First-principles data

M-YTaO4, Cu in an interstitial position (Cu_i)
functional: the study of a defect (r2SCAN, against HSE06's band edges)
energy of formation of the defect with the Fermi energy at the gap centre, in the growth limit that favours it: 2.39 eV
formation energy of the interstitial with the Fermi level at midgap, referenced to the pure element: 2.39 eV

NaTa3O8 (space group Ibam)
functional: r²SCAN
ε_elec from r2SCAN: 5.18